DFT-r2SCAN gives an In atom (bonded to 4 O; 3.80 Å from the defect) at interstitial H (charge +1; as a hydroxyl; nearest metals Ga at 2.4 Å, Ga at 2.5 Å, In at 2.7 Å, Ga at 2.8 Å and In at 3.5 Å) in amorphous InGaZnO4 of low density (5.53 g/cm³) (remark: not checked against measurements; a learned potential made the glass; without the cell's charged background, about 0.2 eV higher per unit of positive charge; with the core hole its sign may differ) an initial-state chemical shift of the In 1s binding energy from its mean in the defect-free film of 0.11 eV and a ΔEB(In 1s, initial state) with respect to the same site in the defect-free cell of 0.13 eV.
DFT-r2SCAN gives an In atom (with a share of the trapped electrons; neighbours O at 2.18, 2.25, 2.25 and 2.26 Å; nearest metal In at 3.08 Å; 1.91 Å from the defect) at an O vacancy holding one H (charge -1; as H on metal; the missing O was bonded to 3 In; nearest metals In at 1.8 Å, In at 1.9 Å, In at 2.2 Å, In at 3.5 Å and In at 3.5 Å) in amorphous In2O3 (remark: not checked against measurements; a learned potential made the glass; it may ionize in a larger cell; metals trap two of the electrons, and in HSE06 such forms are almost never as stable as charge +1; without the cell's charged background, about 0.2 eV higher per unit of positive charge; with the core hole its sign may differ) an initial-state chemical shift of the In 1s binding energy from its mean in the defect-free film of 0.39 eV and a ΔEB(In 1s, initial state) with respect to the same site in the defect-free cell of 0.15 eV.